DFT results

- Cu9SbAs2S12 (I-42m): r2SCAN V_zz at the Sb nucleus -0.16 ×10²¹ V/m², quadrupole asymmetry parameter for antimony 0.00, Sb NQCC (absolute value) 2.15 MHz, Sb NQR frequency ν_NQR (highest line) 0.644 MHz, V_zz at the As nucleus 0.58 ×10²¹ V/m², quadrupole asymmetry parameter for arsenic 0.58
- rubidium hexafluorotungstate(V) (P-1): r2SCAN+U V_zz at the Rb nucleus 3.40 ×10²¹ V/m², quadrupole asymmetry parameter for rubidium 0.28, Rb NQCC (absolute value) 11.0 MHz, Rb NQR frequency ν_NQR (highest line) 5.57 MHz, V_zz at the W nucleus -26.8 ×10²¹ V/m², quadrupole asymmetry parameter for tungsten 0.85
- GaZrSe (I4/mmm): r2SCAN V_zz at the Ga nucleus -9.94 ×10²¹ V/m², quadrupole asymmetry parameter for gallium 0.96, Ga NQCC (absolute value) 41.1 MHz, Ga NQR frequency ν_NQR (highest line) 23.5 MHz, V_zz at the Zr nucleus 0.66 ×10²¹ V/m², quadrupole asymmetry parameter for zirconium 0.00
- Hf3GeN (Cmcm): r2SCAN V_zz at the Ge nucleus 1.96 ×10²¹ V/m², quadrupole asymmetry parameter for germanium 0.25, Ge NQCC (absolute value) 9.28 MHz, Ge NQR frequency ν_NQR (highest line) 1.54 MHz, V_zz at the N nucleus -1.51 ×10²¹ V/m², quadrupole asymmetry parameter for nitrogen 0.91
- Y-Ag-Cd-Ga compound Y3AgCd3Ga2 (P-62m): r2SCAN V_zz at the Y nucleus -4.96 ×10²¹ V/m², quadrupole asymmetry parameter for yttrium 0.29, V_zz at the Ag nucleus -0.55 ×10²¹ V/m², quadrupole asymmetry parameter for silver 0.00, V_zz at the Cd nucleus 2.22 ×10²¹ V/m², quadrupole asymmetry parameter for cadmium 0.10
- C6H7BrN2O3Pb (P2_1/c): r2SCAN+rVV10 V_zz at the Pb nucleus 7.64 ×10²¹ V/m², quadrupole asymmetry parameter for lead 0.98, V_zz at the Br nucleus 10.9 ×10²¹ V/m², quadrupole asymmetry parameter for bromine 0.16, Br NQCC (absolute value) 81.1 MHz, Br NQR frequency ν_NQR (highest line) 40.7 MHz
- MnAg3Au4 (I4/mmm): r2SCAN V_zz at the Mn nucleus -0.97 ×10²¹ V/m², quadrupole asymmetry parameter for manganese 0.00, Mn NQCC (absolute value) 7.70 MHz, Mn NQR frequency ν_NQR (highest line) 2.31 MHz
- hafnium titanium niobium oxide (Hf2TiNbO) (P4/mmm): r2SCAN V_zz at the O nucleus -1.56 ×10²¹ V/m², quadrupole asymmetry parameter for oxygen 0.00, O NQCC (absolute value) 0.965 MHz, O NQR frequency ν_NQR (highest line) 0.289 MHz
- Sr-Mg-Al compound SrMgAl (Imma): r2SCAN V_zz at the Sr nucleus 1.45 ×10²¹ V/m², quadrupole asymmetry parameter for strontium 0.94, Sr NQCC (absolute value) 10.7 MHz, Sr NQR frequency ν_NQR (highest line) 1.64 MHz, V_zz at the Mg nucleus 0.24 ×10²¹ V/m², quadrupole asymmetry parameter for magnesium 0.51
- chromium titanium telluride (CrTi2Te6) (P-3m1): r2SCAN+rVV10 V_zz at the Cr nucleus -0.58 ×10²¹ V/m², quadrupole asymmetry parameter for chromium 0.00, Cr NQCC (absolute value) 2.11 MHz, Cr NQR frequency ν_NQR (highest line) 1.05 MHz, V_zz at the Ti nucleus -2.52 ×10²¹ V/m², quadrupole asymmetry parameter for titanium 0.00
- CuC3NH4I (P-1): r2SCAN+rVV10 V_zz at the N nucleus -6.75 ×10²¹ V/m², quadrupole asymmetry parameter for nitrogen 0.32, N NQCC (absolute value) 3.34 MHz, N NQR frequency ν_NQR (highest line) 2.77 MHz, V_zz at the Cu nucleus -4.98 ×10²¹ V/m², quadrupole asymmetry parameter for copper 0.40
- francium europium zinc telluride (FrEuZnTe3) (Cmcm): r2SCAN+rVV10 V_zz at the Fr nucleus 10.0 ×10²¹ V/m², quadrupole asymmetry parameter for francium 0.52, V_zz at the Eu nucleus -0.55 ×10²¹ V/m², quadrupole asymmetry parameter for europium 0.18, Eu NQCC (absolute value) 12.0 MHz, Eu NQR frequency ν_NQR (highest line) 3.57 MHz